{"formula": "Co1 Hf3 Nb2 Sb2 Ti1", "sg": "Amm2, no. 38", "xc": "DFT-PBEsol", "longitudinal sound speed in the polycrystalline material [km s⁻¹]": 4.838, "vt (polycrystal) [km s⁻¹]": 2.631, "Debye temperature from elastic constants [K]": 329.4}